1. hexagonal gallium nitride, Ce incorporated on the Ga sublattice: r²SCAN distance between Ce and its nearest neighbor N in the +1 charge state 2.17 angstrom, off-center distance of the Ce dopant, charge state +1 0.05 angstrom, distance between Ce and its nearest neighbor N in the 0 charge state 2.22 angstrom, off-center distance of the Ce dopant, charge state 0 0.02 angstrom